Relaxed structures from a DFT study of these cases:
- an N dangling bond (backed by two Si) with added CH3 near the interface of nitrided SiO2 on Si(001)
- an N dangling bond (backed by two Si) near the interface of nitrided SiO2 on Si(001)

They can include metastable forms and reference structures, such as a clean host or a free molecule. Learned potentials proposed many of the starting structures, and made any amorphous part.

A periodic cell (CH7N9O79Si169), relaxed in r2SCAN:
265
Lattice="12.1738 0 0 0 12.1738 0 0.1774 0.0424 29.7856" pbc="T T T"
O 0.768 5.753 0.127
O 4.899 9.845 0.144
O 7.124 2.528 0.249
Si 1.61 0.242 0.382
Si 10.715 11.683 0.351
Si 8.669 3.011 0.543
O 1.318 3.389 0.623
Si 4.055 5.369 0.573
Si 10.76 7.873 0.605
Si 6.393 10.373 0.602
Si 8.478 6.974 0.739
Si 3.451 9.279 0.71
Si 5.682 1.937 0.764
Si 0.08 6.326 1.545
Si 9.757 1.237 1.709
Si 1.434 2.192 1.733
Si 10.955 9.853 1.844
Si 8.584 4.932 1.888
Si 3.769 7.291 1.872
Si 7.356 8.642 1.909
Si 6.102 0.028 2.017
Si 4.858 3.703 1.997
Si 2.442 10.912 1.982
Si 11.637 1.826 3.068
Si 10.553 5.417 3.073
Si 1.843 6.751 3.117
Si 8.023 0.604 3.228
Si 5.563 7.919 3.25
Si 3.062 2.968 3.28
Si 6.748 4.337 3.256
Si 9.167 9.274 3.263
Si 0.614 10.284 3.262
Si 4.248 11.629 3.32
Si 9.856 7.307 4.446
Si 0.037 0.021 4.521
Si 11.057 3.631 4.51
Si 2.421 4.886 4.499
Si 7.383 2.463 4.553
Si 6.152 6.123 4.633
Si 1.26 8.488 4.599
Si 4.902 9.75 4.587
Si 3.701 1.238 4.701
Si 8.579 11.019 4.673
Si 9.217 3.07 5.896
Si 0.653 4.272 5.916
Si 4.267 5.487 5.893
Si 8.035 6.723 5.889
Si 11.602 7.902 5.921
Si 3.091 9.122 5.941
Si 1.833 0.613 5.956
Si 5.574 1.853 5.963
Si 6.726 10.372 5.955
Si 10.436 11.605 5.962
Si 6.142 0.016 7.318
Si 9.812 1.259 7.292
Si 1.262 2.464 7.295
Si 4.919 3.687 7.284
Si 8.607 4.899 7.269
Si 0.042 6.092 7.286
Si 3.693 7.294 7.293
Si 7.383 8.532 7.273
Si 11.024 9.743 7.286
Si 2.471 10.95 7.291
Si 7.989 0.623 8.643
Si 3.094 3.065 8.649
Si 6.756 4.308 8.627
Si 5.542 7.907 8.628
Si 9.191 9.149 8.647
Si 4.3 11.573 8.646
Si 11.624 1.863 8.663
Si 10.409 5.509 8.659
Si 1.868 6.699 8.657
Si 0.671 10.329 8.662
Si 3.687 1.227 9.992
Si 7.373 2.463 9.966
Si 11.034 3.698 10.012
Si 2.509 4.895 10.031
Si 6.157 6.116 10.028
Si 9.792 7.331 10.027
Si 1.263 8.508 10.042
Si 4.904 9.73 9.992
Si 8.584 10.967 10.006
Si 0.066 12.18 9.983
Si 5.533 1.849 11.298
Si 9.197 3.089 11.326
Si 6.734 10.341 11.334
Si 10.429 11.566 11.341
Si 1.876 0.599 11.366
Si 0.686 4.281 11.386
Si 4.33 5.537 11.408
Si 7.977 6.718 11.403
Si 11.605 7.928 11.412
Si 3.09 9.121 11.396
Si 9.845 1.257 12.625
Si 6.085 12.18 12.634
Si 1.317 2.438 12.715
Si 4.991 3.671 12.681
Si 8.594 4.869 12.746
Si 7.345 8.551 12.748
Si 12.225 6.09 12.759
Si 3.717 7.354 12.831
Si 11.003 9.775 12.766
Si 2.43 10.937 12.751
Si 7.964 0.657 13.849
Si 11.657 1.812 14.043
Si 3.195 3.048 14.02
Si 4.275 11.556 14.043
Si 6.777 4.25 14.11
Si 10.423 5.416 14.126
Si 1.836 6.729 14.149
Si 9.164 9.181 14.102
Si 5.574 7.977 14.2
Si 0.62 10.354 14.197
Si 8.532 11.132 15.306
Si 3.761 1.224 15.389
Si 7.414 2.357 15.353
Si 2.534 4.836 15.368
Si 9.793 7.286 15.377
Si 12.197 0.049 15.533
Si 11.055 3.568 15.488
Si 6.173 6.045 15.496
Si 1.192 8.521 15.597
Si 4.969 9.883 15.556
Si 5.763 1.287 16.626
Si 9.372 2.416 16.658
Si 0.891 3.866 16.709
Si 4.183 5.814 16.727
Si 7.935 6.975 16.727
Si 6.626 11.23 16.699
Si 10.121 12.179 16.689
Si 1.871 0.915 16.751
Si 3.198 8.885 16.805
Si 11.388 8.072 16.879
H 10.796 9.438 16.934
O 3.72 7.351 17.032
O 7.256 8.493 17.016
O 1.397 2.404 17.289
H 5.592 1.851 17.992
O 0.741 4.897 17.963
O 2.33 12.15 18.023
O 9.019 3.234 18.082
O 4.252 5.159 18.226
N 9.969 11.345 18.24
N 3.021 9.483 18.447
O 0.422 10.46 18.361
N 7.194 10.811 18.362
Si 7.054 9.107 18.521
Si 1.956 10.781 18.818
Si 8.423 6.694 19.022
O 5.583 8.731 19.04
Si 8.485 11.678 19.096
Si 11.21 7.469 19.23
Si 11.209 10.572 19.194
O 8.206 1.109 19.271
O 8.156 8.291 19.41
Si 8.39 2.713 19.485
Si 0.861 5.231 19.539
O 7.159 5.861 19.573
Si 4.083 8.735 19.613
Si 3.827 5.587 19.738
N 9.967 6.21 19.66
O 0.448 6.799 19.723
O 6.919 3.303 19.877
O 3.725 7.19 19.947
N 10.973 9.017 20.044
O 2.358 4.977 20.082
O 11.904 4.35 20.291
O 1.944 10.99 20.419
O 11.368 11.695 20.375
Si 6.561 4.738 20.558
O 8.777 11.186 20.62
Si 10.383 4.807 20.684
O 4.962 4.926 20.691
N 9.417 3.309 20.762
O 4.047 9.613 20.981
Si 10.124 11.685 21.414
Si 2.885 10.529 21.65
Si 10.718 9.01 21.778
O 7.347 4.984 21.958
O 9.922 0.919 22.082
O 10.494 5.355 22.228
O 9.389 8.204 22.225
Si 9.326 2.4 22.26
O 3.397 11.893 22.337
O 10.492 10.497 22.418
O 11.996 8.446 22.602
O 2.146 9.627 22.755
O 7.824 2.178 22.866
O 5.784 0.459 23.014
O 10.313 3.043 23.349
Si 7.053 5.627 23.412
Si 10.97 4.504 23.527
O 5.454 5.519 23.49
Si 4.261 0.288 23.559
O 0.403 4.418 23.608
O 7.454 7.19 23.587
Si 0.903 9.098 23.623
Si 8.736 8.186 23.72
Si 6.944 1.227 23.848
O 2.871 5.256 23.977
O 3.78 1.741 24.132
O 8.364 9.679 24.273
O 7.866 0.105 24.544
O 7.792 4.736 24.549
O 0.349 10.326 24.509
Si 4.341 5.444 24.628
O 1.346 7.927 24.641
Si 1.561 4.634 24.705
H 9.695 7.601 24.651
O 4.176 11.403 24.784
O 10.365 5.076 24.907
O 6.142 2.094 24.986
Si 8.706 11.028 25.125
O 10.261 11.497 25.071
Si 4.588 2.468 25.372
O 1.88 3.289 25.54
O 4.582 4.091 25.49
O 4.481 6.809 25.484
Si 8.987 4.633 25.647
Si 11.637 10.931 25.706
O 1.092 5.637 25.859
O 5.355 9.391 25.945
Si 0.847 7.2 25.996
Si 4.332 10.642 26.186
O 9.123 3.139 26.26
O 11.449 7.352 26.295
H 6.808 0.843 26.547
Si 5.233 7.851 26.477
O 0.329 12.027 26.516
O 2.944 9.958 26.695
O 8.346 10.768 26.683
O 6.701 7.317 26.812
O 11.218 9.831 26.801
N 3.803 2.03 26.878
O 8.698 5.639 26.857
Si 2.327 2.942 27.062
O 1.648 7.757 27.271
O 9.167 8.192 27.267
Si 10.767 8.389 27.321
O 4.779 11.72 27.328
H 6.866 2.366 27.442
C 7.063 1.297 27.49
O 10.948 1.624 27.532
Si 8.115 6.988 27.497
Si 9.507 2.294 27.602
Si 2.833 8.715 27.741
Si 12.314 0.835 27.794
N 8.444 1.003 27.846
O 1.252 1.985 27.75
O 4.256 7.919 27.771
O 2.365 4.255 28.037
Si 4.089 0.826 28.086
Si 8.562 11.498 28.118
H 6.445 0.868 28.249
O 11.309 8.158 28.812
O 2.799 0.236 28.867
O 9.487 3.349 28.85
O 9.969 11.207 28.871
O 7.913 6.772 29.072
O 7.381 10.881 29.051
H 5.163 5.587 29.213
O 2.566 9.19 29.249
O 4.886 1.563 29.301
N 0.21 0.095 29.381
Si 2.119 4.689 29.6

A periodic cell (CH7N9O79Si169), relaxed in r2SCAN:
265
Lattice="12.1738 0 0 0 12.1738 0 0.1774 0.0424 29.7856" pbc="T T T"
O 0.767 5.754 0.128
O 4.898 9.867 0.152
O 7.197 2.565 0.311
Si 1.65 0.245 0.398
Si 10.724 11.709 0.35
Si 8.734 3.051 0.609
O 1.315 3.392 0.639
Si 4.057 5.373 0.571
Si 10.764 7.888 0.621
Si 6.389 10.406 0.609
Si 5.763 1.902 0.736
Si 3.453 9.289 0.711
Si 8.488 6.986 0.755
Si 0.089 6.338 1.547
Si 9.799 1.253 1.745
Si 1.443 2.195 1.749
Si 10.949 9.873 1.845
Si 8.599 4.965 1.934
Si 3.777 7.298 1.869
Si 7.363 8.665 1.903
Si 4.87 3.674 1.95
Si 2.458 10.916 2.001
Si 6.123 0.032 2.055
Si 11.662 1.839 3.102
Si 10.572 5.444 3.098
Si 1.853 6.761 3.118
Si 8.05 0.614 3.249
Si 6.74 4.334 3.249
Si 5.571 7.932 3.246
Si 3.085 2.973 3.274
Si 9.169 9.289 3.27
Si 0.614 10.3 3.265
Si 4.259 11.638 3.341
Si 0.051 0.029 4.541
Si 11.071 3.649 4.527
Si 2.436 4.893 4.496
Si 9.865 7.328 4.46
Si 7.393 2.475 4.561
Si 6.153 6.127 4.626
Si 1.264 8.5 4.599
Si 4.912 9.755 4.596
Si 3.71 1.251 4.712
Si 8.591 11.027 4.691
Si 9.226 3.084 5.905
Si 0.671 4.284 5.924
Si 4.274 5.498 5.897
Si 8.037 6.729 5.888
Si 11.612 7.918 5.932
Si 3.095 9.131 5.945
Si 1.846 0.624 5.972
Si 5.585 1.863 5.971
Si 6.734 10.38 5.966
Si 10.448 11.614 5.977
Si 6.149 0.025 7.327
Si 9.819 1.271 7.3
Si 1.27 2.475 7.305
Si 4.926 3.698 7.289
Si 8.613 4.912 7.276
Si 0.053 6.103 7.293
Si 3.697 7.304 7.298
Si 7.388 8.536 7.278
Si 11.035 9.753 7.301
Si 2.481 10.958 7.3
Si 7.996 0.632 8.65
Si 6.763 4.318 8.634
Si 5.547 7.916 8.633
Si 11.63 1.874 8.671
Si 3.103 3.076 8.657
Si 10.417 5.519 8.663
Si 1.875 6.71 8.666
Si 9.197 9.155 8.653
Si 0.681 10.34 8.673
Si 4.308 11.582 8.655
Si 0.071 0.016 9.991
Si 3.692 1.237 9.998
Si 7.378 2.472 9.971
Si 11.039 3.708 10.018
Si 2.514 4.905 10.038
Si 6.16 6.125 10.034
Si 9.799 7.339 10.034
Si 4.91 9.737 9.999
Si 8.588 10.974 10.012
Si 1.27 8.518 10.052
Si 5.538 1.858 11.303
Si 9.201 3.099 11.331
Si 6.739 10.349 11.341
Si 10.434 11.573 11.347
Si 1.881 0.609 11.373
Si 0.69 4.291 11.393
Si 4.335 5.545 11.415
Si 7.982 6.726 11.408
Si 11.61 7.937 11.42
Si 3.096 9.131 11.405
Si 9.848 1.266 12.629
Si 6.087 12.187 12.64
Si 1.32 2.447 12.721
Si 4.995 3.678 12.685
Si 8.598 4.878 12.751
Si 12.227 6.099 12.767
Si 3.721 7.363 12.837
Si 7.35 8.559 12.755
Si 11.005 9.783 12.775
Si 2.433 10.947 12.758
Si 7.966 0.664 13.853
Si 11.659 1.821 14.047
Si 3.199 3.053 14.024
Si 4.277 11.565 14.05
Si 6.78 4.259 14.114
Si 10.423 5.426 14.133
Si 9.165 9.187 14.112
Si 1.839 6.736 14.154
Si 5.577 7.985 14.205
Si 0.623 10.364 14.203
Si 8.531 11.141 15.312
Si 3.759 1.231 15.398
Si 7.414 2.365 15.353
Si 2.541 4.841 15.369
Si 9.788 7.291 15.391
Si 12.194 0.059 15.539
Si 11.057 3.577 15.492
Si 6.173 6.052 15.501
Si 1.191 8.528 15.599
Si 4.97 9.89 15.561
Si 5.763 1.298 16.63
Si 9.37 2.428 16.659
Si 0.896 3.877 16.707
Si 4.186 5.817 16.735
Si 7.925 6.984 16.741
Si 6.624 11.241 16.704
Si 10.117 12.191 16.695
Si 1.866 0.923 16.76
Si 3.199 8.887 16.805
Si 11.387 8.084 16.883
H 10.787 9.447 16.93
O 3.723 7.355 17.037
O 7.242 8.502 17.027
O 1.397 2.415 17.297
O 0.76 4.925 17.948
H 5.595 1.864 17.996
O 2.314 12.152 18.032
O 9.009 3.257 18.076
O 4.265 5.165 18.235
N 9.96 11.359 18.247
O 0.402 10.457 18.349
N 3.013 9.486 18.445
N 7.19 10.826 18.369
Si 7.047 9.123 18.531
Si 1.936 10.775 18.811
Si 8.418 6.712 19.036
O 5.578 8.752 19.059
Si 8.478 11.7 19.101
Si 11.21 7.482 19.234
Si 11.198 10.58 19.198
O 8.195 1.131 19.261
O 8.155 8.311 19.415
Si 8.38 2.734 19.478
Si 0.867 5.243 19.528
O 7.165 5.89 19.624
Si 4.073 8.743 19.618
Si 3.832 5.593 19.746
N 9.968 6.224 19.654
O 0.447 6.809 19.727
O 6.915 3.328 19.882
O 3.723 7.195 19.948
O 2.36 4.984 20.081
N 10.958 9.027 20.052
O 11.904 4.347 20.255
O 1.896 10.959 20.413
O 11.366 11.704 20.375
Si 6.563 4.752 20.589
O 8.77 11.228 20.631
Si 10.391 4.814 20.663
O 4.962 4.941 20.712
N 9.415 3.325 20.752
O 4.014 9.611 20.991
Si 10.127 11.711 21.42
Si 2.832 10.508 21.648
Si 10.682 9.022 21.784
O 7.346 4.97 21.998
O 9.96 0.953 22.088
Si 9.307 2.414 22.247
O 10.529 5.369 22.199
O 9.34 8.237 22.234
O 3.311 11.885 22.33
O 10.477 10.514 22.421
O 11.945 8.438 22.618
O 7.787 2.143 22.788
O 2.1 9.602 22.754
O 5.715 0.43 22.939
O 10.236 3.091 23.368
Si 4.205 0.266 23.532
Si 10.965 4.525 23.513
O 5.462 5.512 23.531
Si 7.065 5.604 23.462
O 0.393 4.376 23.623
Si 0.857 9.09 23.633
O 7.478 7.163 23.652
Si 8.732 8.201 23.75
Si 6.887 1.195 23.757
O 2.851 5.253 23.995
O 3.701 1.702 24.127
O 8.337 9.68 24.326
O 7.817 0.1 24.481
O 0.306 10.326 24.512
O 7.808 4.702 24.596
Si 4.325 5.427 24.644
Si 1.543 4.624 24.724
H 9.736 7.65 24.652
O 1.305 7.926 24.656
O 4.162 11.367 24.746
O 6.064 2.075 24.863
O 10.374 5.167 24.867
Si 8.664 11.061 25.132
O 10.224 11.524 25.072
Si 4.541 2.441 25.339
O 4.552 4.06 25.483
O 4.459 6.775 25.524
O 1.88 3.286 25.568
Si 9.045 4.682 25.663
Si 11.599 10.951 25.704
O 1.051 5.633 25.866
O 5.335 9.354 25.912
Si 0.818 7.199 26.016
Si 4.325 10.612 26.15
H 7.457 2.059 26.272
O 9.315 3.228 26.319
O 11.427 7.373 26.333
Si 5.219 7.832 26.49
O 0.307 12.042 26.504
O 2.934 9.955 26.688
O 8.29 10.891 26.699
O 6.686 7.31 26.841
O 11.18 9.866 26.814
N 3.821 2.007 26.878
O 8.732 5.695 26.858
H 6.52 0.798 27.008
Si 2.348 2.921 27.08
C 7.189 1.623 27.211
O 1.643 7.752 27.28
O 9.136 8.245 27.292
Si 10.741 8.425 27.341
O 4.809 11.686 27.279
Si 8.112 7.016 27.517
O 10.978 1.625 27.632
Si 9.578 2.367 27.68
Si 2.822 8.72 27.746
Si 0.165 0.815 27.814
O 1.289 1.949 27.769
H 6.674 2.381 27.795
O 4.248 7.931 27.787
N 8.406 1.145 27.873
Si 4.177 0.8 28.069
O 2.377 4.235 28.053
Si 8.498 11.636 28.133
O 11.294 8.201 28.828
O 2.903 0.288 28.932
O 9.57 3.414 28.928
O 9.921 11.335 28.875
O 7.925 6.77 29.089
O 7.34 10.973 29.061
O 5.164 1.436 29.181
H 5.149 5.599 29.197
O 2.563 9.213 29.251
N 0.254 0.058 29.385
Si 2.119 4.687 29.611

A periodic cell (CH7N9O79Si169), relaxed in r2SCAN:
265
Lattice="12.1738 0 0 0 12.1738 0 0.1774 0.0424 29.7856" pbc="T T T"
O 0.769 5.751 0.113
O 4.899 9.865 0.135
O 7.197 2.563 0.295
Si 10.724 11.707 0.334
Si 1.651 0.242 0.382
Si 8.735 3.049 0.593
O 1.317 3.389 0.622
Si 4.058 5.371 0.555
Si 10.765 7.885 0.605
Si 6.389 10.404 0.593
Si 5.764 1.9 0.721
Si 8.489 6.984 0.74
Si 3.454 9.286 0.695
Si 0.09 6.336 1.531
Si 9.8 1.251 1.729
Si 1.443 2.192 1.733
Si 10.95 9.871 1.829
Si 4.871 3.671 1.935
Si 8.6 4.963 1.918
Si 3.779 7.295 1.853
Si 7.364 8.663 1.887
Si 6.125 0.029 2.039
Si 2.459 10.914 1.985
Si 11.663 1.838 3.086
Si 10.573 5.442 3.083
Si 1.854 6.759 3.102
Si 8.051 0.611 3.234
Si 6.74 4.332 3.234
Si 5.572 7.93 3.23
Si 0.615 10.298 3.248
Si 3.085 2.971 3.258
Si 9.17 9.287 3.254
Si 4.26 11.636 3.324
Si 9.866 7.326 4.444
Si 0.052 0.027 4.525
Si 7.394 2.473 4.545
Si 11.072 3.647 4.511
Si 2.437 4.891 4.48
Si 6.154 6.125 4.61
Si 1.265 8.498 4.583
Si 4.913 9.753 4.58
Si 3.711 1.249 4.696
Si 8.593 11.024 4.675
Si 9.226 3.082 5.889
Si 0.672 4.282 5.908
Si 4.275 5.496 5.881
Si 8.038 6.727 5.872
Si 11.613 7.916 5.916
Si 3.096 9.129 5.929
Si 6.736 10.377 5.95
Si 1.847 0.622 5.956
Si 5.586 1.861 5.955
Si 10.449 11.612 5.961
Si 6.15 0.023 7.311
Si 9.82 1.269 7.284
Si 1.271 2.473 7.289
Si 4.927 3.696 7.273
Si 8.614 4.91 7.26
Si 0.054 6.101 7.277
Si 3.698 7.302 7.282
Si 7.389 8.534 7.262
Si 11.036 9.751 7.285
Si 2.482 10.956 7.284
Si 7.997 0.63 8.634
Si 3.103 3.074 8.641
Si 6.763 4.316 8.618
Si 10.418 5.517 8.647
Si 5.548 7.914 8.617
Si 9.198 9.153 8.637
Si 4.309 11.58 8.639
Si 11.63 1.872 8.655
Si 1.876 6.708 8.65
Si 0.682 10.337 8.657
Si 0.072 0.014 9.975
Si 3.693 1.235 9.982
Si 7.378 2.47 9.955
Si 11.04 3.706 10.002
Si 2.514 4.903 10.022
Si 6.161 6.123 10.018
Si 9.8 7.337 10.018
Si 1.27 8.516 10.036
Si 4.911 9.735 9.983
Si 8.589 10.972 9.996
Si 5.539 1.856 11.288
Si 9.202 3.097 11.315
Si 6.74 10.347 11.325
Si 10.434 11.571 11.331
Si 1.882 0.607 11.357
Si 0.69 4.289 11.377
Si 4.335 5.543 11.399
Si 7.983 6.724 11.392
Si 11.611 7.935 11.404
Si 3.097 9.129 11.389
Si 9.849 1.264 12.613
Si 6.088 12.185 12.624
Si 1.321 2.445 12.705
Si 4.995 3.676 12.67
Si 8.599 4.876 12.735
Si 7.351 8.557 12.739
Si 2.434 10.945 12.742
Si 12.228 6.097 12.751
Si 3.722 7.361 12.821
Si 11.006 9.781 12.759
Si 7.967 0.662 13.837
Si 11.659 1.819 14.031
Si 3.2 3.052 14.008
Si 4.278 11.563 14.034
Si 6.781 4.257 14.098
Si 10.424 5.424 14.117
Si 1.84 6.734 14.138
Si 9.166 9.185 14.096
Si 5.578 7.983 14.189
Si 0.623 10.361 14.187
Si 7.415 2.363 15.338
Si 8.532 11.139 15.296
Si 3.76 1.229 15.382
Si 2.542 4.84 15.353
Si 9.789 7.289 15.375
Si 12.195 0.057 15.523
Si 11.058 3.575 15.475
Si 6.174 6.05 15.485
Si 4.971 9.888 15.545
Si 1.192 8.526 15.583
Si 5.764 1.296 16.615
Si 9.371 2.426 16.643
Si 1.867 0.921 16.744
Si 0.897 3.875 16.691
Si 4.187 5.815 16.719
Si 7.926 6.982 16.726
Si 6.625 11.239 16.688
Si 10.118 12.189 16.679
Si 3.2 8.885 16.79
Si 11.388 8.082 16.867
H 10.788 9.444 16.914
O 3.724 7.353 17.021
O 7.243 8.499 17.012
O 1.398 2.413 17.281
O 0.76 4.923 17.933
H 5.596 1.862 17.98
O 2.315 12.15 18.016
O 9.01 3.255 18.06
O 4.266 5.162 18.219
N 9.962 11.357 18.231
O 0.404 10.455 18.333
N 3.014 9.483 18.429
N 7.191 10.824 18.354
Si 7.048 9.121 18.516
Si 1.937 10.773 18.795
Si 8.419 6.71 19.021
O 5.579 8.751 19.044
Si 8.479 11.698 19.086
O 8.196 1.129 19.245
Si 11.211 7.48 19.218
Si 11.199 10.578 19.182
O 8.156 8.309 19.4
Si 8.382 2.732 19.462
Si 0.868 5.241 19.512
O 7.166 5.888 19.609
N 9.969 6.222 19.638
Si 4.073 8.741 19.602
Si 3.833 5.591 19.73
O 0.448 6.807 19.711
O 6.916 3.326 19.866
O 3.724 7.193 19.931
N 10.959 9.024 20.036
O 2.361 4.981 20.065
O 11.905 4.346 20.24
O 1.897 10.958 20.397
O 11.368 11.701 20.359
Si 6.564 4.75 20.573
Si 10.392 4.812 20.647
O 8.772 11.226 20.616
N 9.416 3.323 20.735
O 4.963 4.939 20.696
O 4.014 9.608 20.975
Si 10.129 11.709 21.404
Si 2.833 10.506 21.632
Si 10.682 9.02 21.768
O 7.347 4.968 21.983
O 9.962 0.951 22.073
Si 9.309 2.411 22.231
O 10.529 5.367 22.184
O 9.339 8.236 22.217
O 3.312 11.882 22.314
O 10.479 10.512 22.405
O 11.945 8.435 22.603
O 2.098 9.602 22.738
O 7.788 2.14 22.771
O 5.716 0.427 22.925
O 10.236 3.09 23.352
Si 7.065 5.602 23.447
Si 4.206 0.264 23.516
Si 10.965 4.523 23.498
O 5.463 5.509 23.515
O 0.393 4.374 23.607
O 7.477 7.162 23.635
Si 0.857 9.087 23.617
Si 6.888 1.193 23.741
Si 8.732 8.2 23.733
O 2.851 5.252 23.979
O 3.702 1.699 24.112
O 8.336 9.679 24.309
O 7.819 0.101 24.467
O 0.305 10.32 24.5
O 7.809 4.701 24.58
Si 4.325 5.425 24.628
H 9.736 7.649 24.635
O 1.308 7.922 24.638
Si 1.543 4.622 24.709
O 4.161 11.364 24.73
O 6.065 2.076 24.845
O 10.374 5.165 24.851
Si 8.664 11.059 25.116
O 10.224 11.521 25.057
Si 4.542 2.439 25.323
O 4.552 4.058 25.468
O 4.46 6.773 25.507
O 1.88 3.284 25.552
Si 9.045 4.68 25.647
Si 11.599 10.948 25.69
O 1.05 5.631 25.85
O 5.335 9.351 25.896
Si 0.819 7.197 25.998
Si 4.325 10.61 26.134
H 7.456 2.061 26.256
O 9.315 3.226 26.303
O 11.427 7.376 26.313
Si 5.219 7.83 26.475
O 0.308 12.041 26.487
O 2.934 9.953 26.673
O 8.29 10.888 26.683
O 8.732 5.693 26.842
O 6.686 7.307 26.825
O 11.18 9.867 26.803
N 3.823 2.005 26.862
H 6.521 0.795 26.987
Si 2.349 2.918 27.065
C 7.189 1.621 27.194
O 1.643 7.75 27.263
O 9.137 8.243 27.274
Si 10.741 8.424 27.325
O 4.81 11.684 27.262
Si 8.112 7.014 27.501
O 10.978 1.623 27.616
Si 9.578 2.364 27.663
Si 2.822 8.718 27.731
Si 0.166 0.813 27.797
O 1.29 1.947 27.753
H 6.673 2.376 27.781
O 4.248 7.928 27.771
N 8.406 1.142 27.855
O 2.379 4.233 28.038
Si 4.178 0.797 28.053
Si 8.498 11.633 28.117
O 11.294 8.195 28.811
O 2.903 0.286 28.915
O 9.571 3.411 28.912
O 9.92 11.334 28.86
O 7.339 10.972 29.044
O 7.926 6.769 29.073
O 5.164 1.432 29.166
H 5.15 5.596 29.182
O 2.563 9.209 29.235
N 0.255 0.055 29.369
Si 2.121 4.685 29.595
